a P vacancy near the interface of HfO2 on In-terminated InP(001) (2.0 Å into the InP from interface 2, the lower cation-terminated (001) face of InP against HfO2, at a site bonded to 4 In) was studied in HSE06 (remark: one site in one model; this method missed its lab check), where its isotropic 115In hyperfine splitting constant of the atom bearing the most spin density, in the 0 charge state equals 6308.0 MHz. Within HSE06, the H-decorated C_O defect in the near-interface region of a-Al₂O₃ on bixbyite In₂O₃(001) (at a depth of 2.5 Å from interface 1 in bixbyite In₂O₃) (remark: one site in one model; the passivant doesn't stay bonded at the defect; its depth differs with its charge; this method missed its lab check) is found to have an isotropic 115In hyperfine splitting constant of the atom bearing the most spin density, in the +4 charge state of 4807.8 MHz. (V_As + H) near the interface of cation-terminated In₀.₅Ga₀.₅As(001) with overlying Al₂O₃ (7.9 Å into In₀.₅Ga₀.₅As from interface 1 (cation-terminated top (001) face of In₀.₅Ga₀.₅As, in contact with Al₂O₃)) was studied in HSE06 (remark: one site in one model; this method missed its lab check), where its isotropic 115In hyperfine splitting constant of the atom bearing the most spin density, in the +1 charge state equals 878.0 MHz. H_i near the Al₂O₃/InP(001) interface with In termination (0.3 Å into the InP from interface 2, the lower cation-terminated (001) face of InP against Al2O3, bonded to 1 O at charge +1, bonded to 1 O at charge -1) was studied in HSE06 (remark: one site in one model; the H stays a proton, with its electrons on the stack's own atoms; this method missed its lab check), where its isotropic 115In hyperfine splitting constant of the atom bearing the most spin density, in the 0 charge state equals 6487.8 MHz.